Calculated properties

formula	space group	system	method	remark	result	measured
Cr3Ga2W3	Pmm2	-	optB88-vdW	-	electronic density of states near the Fermi level (within about 0.2 eV) 0.641 states/eV per atom	-
hcp nickel	-	-	PW91	-	electronic density of states near the Fermi level (within about 0.2 eV) 2.042 states/eV per atom; average band velocity magnitude at E_F 2.105 10⁵ m/s; electron spin polarization in an energy window around E_F -83.40 %; maximum atom-resolved spin moment 0.667 Bohr magnetons	Ni (fcc, Fm-3m): ordered moment 0.6 μB (for Ni, 0 K, neutron diffraction)
NbO6TiZr	P3m1	-	DFT (PBE)	-	electronic density of states near the Fermi level (within about 0.2 eV) 0.496 states/eV per atom; electron spin polarization in an energy window around E_F 99.31 %; maximum atom-resolved spin moment 0.503 Bohr magnetons	-
fcc iron	-	-	r2SCAN meta-GGA	-	electronic density of states near the Fermi level (within about 0.2 eV) 0.782 states/eV per atom; average band velocity magnitude at E_F 4.281 10⁵ m/s; electron spin polarization in an energy window around E_F -66.86 %; maximum atom-resolved spin moment 2.688 Bohr magnetons	ordered moment 0.7 μB (fcc, for Fe, metastable fcc phase)
C2N2Nb3Ta	C2/m	-	PW91	-	electronic density of states near the Fermi level (within about 0.2 eV) 0.351 states/eV per atom	-
CGePbS	P3m1	-1% equibiaxial strain in (0001)	r2SCAN+D3(BJ)	doubtful	electronic density of states near the Fermi level (within about 0.2 eV) 0.065 states/eV per atom	-
Cu2NCl	C2	-	DFT (PBEsol)	-	electronic density of states near the Fermi level (within about 0.2 eV) 0.439 states/eV per atom; average band velocity magnitude at E_F 3.666 10⁵ m/s	-
Ba2CaO6Os	Fm-3m	+2.25% biaxial strain in (111), no Poisson relaxation	revPBE	-	electronic density of states near the Fermi level (within about 0.2 eV) 0.468 states/eV per atom; electron spin polarization in an energy window around E_F 91.87 %; maximum atom-resolved spin moment 0.855 Bohr magnetons; strain energy per atom 10.43 meV atom⁻¹; direction-averaged in-plane stress σ_ip (positive for tension) 4.519 GPa	-